Calculated properties

TiZnSr2S5 (Cmc21, no. 36), missing S atom, 4a site at (0, 0.28, 0.04) / r²SCAN with HSE06 band edges (remark: further charges may be stable; By its imaginary polar vibration the perfect crystal would distort at 0 K, and these numbers are for the undistorted form) / zero phonon line (hole capture at charge +1) 0.91 eV / relaxation energy (hole capture at charge +1) 0.40 eV / mean phonon energy (hole capture at charge +1) 31 meV / lower bound on the Huang Rhys factor (hole capture at charge +1) 13.1 / classical barrier to nonradiative capture (hole capture at charge +1) 0.16 eV / emission peak if radiative (hole capture at charge +1) 0.51 eV
(001)-oriented MoCa6O8 surface (I4/mmm, no. 139), Ca2MoO4 termination above O, from the bulk band edges / HSE06 / electron affinity 1.3 eV
(110)-oriented GaInAg2Te2Se2 surface (C2, no. 5), Se termination above Ga, from the bulk band edges / HSE06 / electron affinity 4.7 eV
Al4Zr3C6 (R-3m, no. 166), vacancy-mediated Al self-diffusion, path: the easiest / r²SCAN on a learned potential's paths / migration barrier 1.41 eV
(100)-oriented In4GeS4 surface (Pa-3, no. 205), S termination above 2 In, from the bulk band edges / HSE06 / ionization energy 6.4 eV
In2AsP (P-4m2, no. 115), P self-interstitial, in the growth limit that most favours this defect / r²SCAN+rVV10 with HSE06 band edges / formation energy with Fermi level at valence band top (charge +1) 2.02 eV / formation energy with Fermi level at valence band top (charge 0) 2.68 eV / formation energy with Fermi level at valence band top (charge -1) 3.66 eV
(20-1)-oriented Sn3Zn3Cu6Se4S8 surface (Cm, no. 8), Zn3Sn3S6 termination above Cu6Se4S2, from the bulk band edges / r2SCAN / electron affinity 5.0 eV
ZnAl2O4 spinel (Fd-3m), Mg on Al's site / r²SCAN with HSE06 band edges (remark: further charges may be stable) / unpaired electrons (charge 0) 1 / unpaired electrons (charge -1) 0.00
Ni4SrO8 (R-3m, no. 166) / r²SCAN+U / calculated least direct gap 0.52 eV
(100)-oriented C15 Al2Ca surface, 2 Al termination above Ca / r2SCAN / work function 4.0 eV
Al2CuAgTe4 (I-42m, no. 121), missing Al atom / HSE06 (remark: further charges may be stable) / transition level above valence band (-1/-2) 0.55 eV / transition level below conduction band (-1/-2) 0.95 eV / transition level above valence band (-2/-3) 0.96 eV / transition level below conduction band (-2/-3) 0.53 eV
(001)-oriented Rb3TaO8 surface (I-42m, no. 121), a half layer of Rb termination above 2 O, from the bulk band edges / HSE06 / ionization energy 5.6 eV
open-framework Si (Si24), interstitial H atom / HSE06 / transition level above valence band (+1/-1) 0.67 eV / transition level below conduction band (+1/-1) 0.36 eV
angelellite (Fe4O11As2), (1-11) face, O termination above FeO, from the bulk band edges / r²SCAN+U / ionization energy 7.9 eV
LaNiC2 (Amm2), (011) surface, ending in half a plane of La over C / r2SCAN / work function 1.8 eV
(121)-oriented Ni4Sc3Ge4 surface (Immm, no. 71), Ni termination above Ge / r2SCAN / tensile surface stress averaged over directions 0.5 N/m